Computed values

orthorhombic CaVO3 (space group Pnma) by Meep, on r²SCAN+U with the gap of HSE06 -> 193 nm extinction ratio as a wire-grid polarizer 30.5 dB, WGP transmission T (λ = 193 nm) 29 %
trigonal Sc3Bi2Se (space group P-3m1, #164) by DFT-r2SCAN -> avg. imaginary dielectric constant from band-to-band transitions (800–2500 nm) 16.0, mean absorption cross section per unit volume of a small sphere in water at wavelengths from 700 to 1350 nm 5.8 μm² per μm³, mean absorption cross section per unit volume of a small sphere in water at wavelengths from 400 to 700 nm 14.3 μm² per μm³
CaFe6Ga6 (space group Immm) by DFT-r2SCAN -> formation energy per atom -0.20 eV/atom
tetragonal Li2HgSiSe4 (space group I-42m, #121) by DFT-r2SCAN -> ρ 4.82 g/cm^3, formation energy with respect to competing phases -12 meV/atom, cohesive energy 3.14 eV/atom
triclinic calcium pyrovanadate (Ca2V2O7) (space group P-1, #2) by DFT-r2SCAN -> total magnetic moment per atom 0.00 μB per atom
monoclinic Cu2MgSiSe2S2 (space group C2, #5) by r²SCANh, of the electrons alone, at long wavelengths -> n_max − n_min 0.096, refractive index (RI) 2.453
beta-gallium selenide (space group P63/mmc, #194) by optB86b-vdW -> formation energy per atom -0.56 eV/atom [experiment: GaSe (phase not stated): formation enthalpy -161.2 kJ/mol, or -0.8354 eV/atom]
triclinic Li3Ti2V3O10 (space group P1, #1) by r²SCAN+U -> K0 95 GPa
rhombohedral Hf2ZrCo9 (11-26) (space group R-3m, #166) by DFT-r2SCAN -> surface formation energy 2.39 J m⁻²
monoclinic Ni3Se4O10Cl2 (space group C2/m, #12) by r²SCAN+U -> max. atomic moment 1.70 Bohr magnetons, μ0M 0.08 T, energy advantage of parallel spin alignment over the best alternative arrangement -2 meV per magnetic atom
spodumene (LiAlSi2O6) by DFT-r2SCAN -> largest principal value of the r2SCAN BTE lattice thermal conductivity tensor at room temperature 6.48 W/m·K
monoclinic Ag2Zn3 (space group C2/m, #12) by r²SCAN+rVV10 -> K0 111 GPa
tetragonal Ba3Hf2O7 (space group I4/mmm, #139) by r²SCAN's bands fitted to HSE06's (with spin-orbit coupling) -> HSE06 band gap of the underlying bands, including spin–orbit coupling 5.17 eV
NaSH (space group P21/m) by GW (G0W0 from r²SCAN) -> theoretical bandgap energy 5.81 eV
tetragonal LaYIn6 (001) (space group P4/mmm, #123) by DFT-r2SCAN -> surface formation energy 0.80 J m⁻²
tetragonal Mg2Pd3Au (103) (space group P4/mmm, #123) by DFT-r2SCAN -> E_vac − EF 4.33 eV
monoclinic ScNb3O9 (010) (space group P21/m, #11) by DFT-r2SCAN -> surface formation energy 1.03 J m⁻²
InAlSb2 (space group P-4m2) by DFT-HSE06 -> theoretical bandgap energy 1.17 eV
chalcopyrite BeSnAs2 (211) by DFT-r2SCAN -> surface formation energy 0.88 J m⁻²
EuIr2Si2 (space group I4/mmm) by DFT-r2SCAN -> ρ 11.51 g/cm^3, formation energy with respect to competing phases -131 meV/atom, cohesive energy 6.21 eV/atom, electronic DOS g(EF) 0.51 per eV per atom
tetragonal SrZnAsF (space group P4/nmm, #129) by DFT-HSE06 -> total magnetic moment per atom 0.00 μB per atom
hexagonal BaYSi4N7 (space group P63mc, #186) by DFT-HSE06 -> total magnetic moment per atom 0.00 μB per atom
beta-gallium oxide (space group C2/m, #12), temperature: 300 by Boltzmann equation in PBEsol -> PBEsol-BTE ⟨κ_lat⟩ at room temperature 16.24 W/m·K, lattice thermal conductivity along the least conductive direction at room temperature (BTE, PBEsol) 12.36 W/m·K, lattice thermal conductivity anisotropy κ_max/κ_min at room temperature (PBEsol, BTE) 1.69, mean relative phonon linewidth at room temperature (BTE, PBEsol) 1.38 %, κC/(κP + κC) at room temperature (PBEsol phonon BTE) 1.89 % [experiment: thermal conductivity 20 W/(m K) (β)]
Li4Sr3Ge2N6 (space group C2/m) by DFT-r2SCAN -> total magnetic moment per atom 0.00 μB per atom